DFT results

cubic W₃₁In (No. 225); r²SCAN; K0 310 GPa
orthorhombic Lu₂PdO₄ (No. 64); r²SCAN; ΔHf -2.87 eV per atom
monoclinic GdRuO₄ (No. 15); r²SCAN; largest atom-resolved magnetic moment 6.85 μB; spontaneous magnetization 0.00 T; energy gain of the FM state over the most stable alternative spin configuration -25 meV per magnetic atom
trigonal HfMnSb₂ (No. 164), double counting: fixed, kelvin: 600; r²SCAN+DMFT at 600 K with a fixed double counting; magnetic-ion character at the poorer band edge in DMFT, set to 0 if gapless or if a wide band determines the gap 0.00 %
layered perovskite Ca₃Ti₂O₇, (100) surface; r²SCAN (remark: on (100), nearest to Ca and O); r²SCAN barrier height ΔE‡ for dissociating adsorbed H₂ 0.19 eV; Ea(H₂(g) dissociative adsorption, r2SCAN) 0.079 eV; r2SCAN saddle-point energy for H₂ dissociation 0.08 eV
triclinic Hf₇N₈ (No. 2); r²SCAN; Wulff shape elongation 1.01; equilibrium crystal shape (ECS) flatness 1.05; Wulff area fraction of the main facet family 31 %; Wulff-shape surface energy Σγ_hkl A_hkl/ΣA_hkl 1.626 J/m2; formation energy ΔEf for a 5 nm crystallite -1.728 eV per atom; particle sphericity from the Wulff construction 0.83
tetragonal CeNi₂Sn₂ (No. 129), (103) surface; r²SCAN; surface energy 1.17 J/m2
monoclinic BaW₂O₆ (No. 12), (111̄) surface; r²SCAN; H adsorption energy at an anion site 0.54 eV
hexagonal Ca₃Co(CN)₃ (No. 176); HSE; calculated lowest direct bandgap 2.01 eV
Ta4Fe4Si7 (I4/mmm), (301) surface; r²SCAN; WF 4.62 eV
trigonal AlSiCN (No. 156); HSE; ΔHf -0.86 eV per atom
triclinic Ga₂₄ReB₇N₃₂ (No. 1); HSE; calculated energy gap 1.80 eV